Computed values

Crystal & Space group & Method & Remark & Top optical phonon [cm⁻¹] \\
\hline
Fr2SbIBr4 & I4mm & PET-MAD-S 1.6 (machine-learned potential) & without LO-TO splitting & 198 \\